Simulation summary

ordered PbS0.25Te0.75 (space group C2/m, monoclinic), +1.5% strain along the [010] axis, no transverse cell relaxation / DFT-r2SCAN / average nearest-neighbour interatomic distance: 3.131 Å / shortest Pb nearest-neighbour distance: 3.044 Å / maximum first-shell Pb–neighbour separation r_max: 3.277 Å
Mg2YNbO6 (space group R3, rhombohedral), at the lattice parameters of Mg2ScNbO6 / DFT-r2SCAN / average nearest-neighbour interatomic distance: 1.975 Å / mean bond length between the Y site and its 6 nearest neighbours: 2.253 Å
CuAu-ordered Ga0.5Al0.5N, +2.25% [100]/[001] shear strain / DFT-r2SCAN / average nearest-neighbour interatomic distance: 1.900 Å / shortest Al nearest-neighbour distance: 1.883 Å / maximum first-shell Al–neighbour separation r_max: 1.900 Å
ordered Mg0.2Zn0.8Se0.4Te0.6 (space group R3m, rhombohedral), +2% strain along the [1-100] axis, no transverse cell relaxation / DFT-HSE06 / average nearest-neighbour interatomic distance: 2.582 Å / shortest Mg nearest-neighbour distance: 2.724 Å / maximum first-shell Mg–neighbour separation r_max: 2.807 Å
1T-GeI2, (0001) biaxial strain, ε∥ = +1.5%, ε⊥ = 0 / r2SCAN+rVV10 / average nearest-neighbour interatomic distance: 3.017 Å / shortest Ge nearest-neighbour distance: 3.017 Å / maximum first-shell Ge–neighbour separation r_max: 3.017 Å
ZrPtSe2Te2 (space group P3m1, trigonal), +1.5% strain along the [11-20] axis, no transverse cell relaxation / r2SCAN+D3(BJ) / average nearest-neighbour interatomic distance: 2.678 Å / shortest Se nearest-neighbour distance: 2.573 Å / maximum first-shell Se–neighbour separation r_max: 2.702 Å
InSbS3 (space group C2/m, monoclinic), (100) biaxial strain, ε∥ = +1%, ε⊥ = 0 / r2SCAN+D3(BJ) / average nearest-neighbour interatomic distance: 2.540 Å / shortest In nearest-neighbour distance: 2.549 Å / maximum first-shell In–neighbour separation r_max: 2.629 Å
MgPbGeO4 (space group Pmc2_1, orthorhombic), at the lattice parameters of CdPbGeO4 / DFT-r2SCAN / average nearest-neighbour interatomic distance: 2.042 Å / mean bond length between the Mg site and its 7 nearest neighbours: 2.400 Å
ordered KNa0.5Li0.5ZnSe2 (space group C222, orthorhombic), at the lattice parameters of K2NaLiZn2Te4 / DFT-r2SCAN / average nearest-neighbour interatomic distance: 2.839 Å / mean bond length between the Se site and its 4 nearest neighbours: 2.648 Å
ordered InP0.75Sb0.25 (space group R3m, rhombohedral), at the lattice parameters of In4P3As / DFT-r2SCAN / average nearest-neighbour interatomic distance: 2.541 Å / mean bond length between the Sb site and its 4 nearest neighbours: 2.709 Å
Ge5C3 (space group I-42m), on the lattice of Si5C3 / DFT-r2SCAN / average nearest-neighbour interatomic distance: 1.964 Å / avg. 1NN shell distance (Ge site): 2.014 Å
SrLi2SiTe4 (space group I-42m, tetragonal), (001) biaxial strain, ε∥ = +2.4%, ε⊥ = 0 / DFT-HSE06 / average nearest-neighbour interatomic distance: 2.733 Å / shortest Sr nearest-neighbour distance: 3.541 Å / maximum first-shell Sr–neighbour separation r_max: 3.631 Å
Ba3SeTe2 (space group P-3m1, trigonal), at the lattice parameters of Pb3SeTe2 / DFT-PBEsol / average nearest-neighbour interatomic distance: 3.141 Å / mean bond length between the Ba site and its 6 nearest neighbours: 3.166 Å
In3NAs2 (space group P3m1, trigonal), +3% strain along the [0001] axis, no transverse cell relaxation / DFT-PBEsol / average nearest-neighbour interatomic distance: 2.418 Å / shortest As nearest-neighbour distance: 2.582 Å / maximum first-shell As–neighbour separation r_max: 2.711 Å
MgCd5Te6 (space group C222, orthorhombic), +1.5% [010]/[001] shear strain / DFT-HSE06 / average nearest-neighbour interatomic distance: 2.822 Å / shortest Cd nearest-neighbour distance: 2.837 Å / maximum first-shell Cd–neighbour separation r_max: 2.846 Å
La3O4Br (space group P4/mmm, tetragonal), at the lattice parameters of Ac3O4Br / DFT-r2SCAN / average nearest-neighbour interatomic distance: 2.559 Å / avg. 1NN shell distance (La site): 2.459 Å